First-principles data

Q: What does LAK on r²SCAN geometries give for an O atom (bonded to 2 In, 1 Ga and 1 Zn; 3.73 Å from the defect) (the lower in coupling of 2 such) at interstitial H (charge +1; as a hydroxyl; nearest metals Zn at 2.3 Å, Zn at 2.4 Å, In at 2.5 Å, Ga at 2.7 Å and Ga at 3.4 Å) in amorphous InGaZnO4 with a low mass density of 5.53 g cm⁻³ (remark: such values missed their lab check; a learned potential made the glass)?
A: The quadrupole coupling C_Q of ¹⁷O is 2.61 MHz.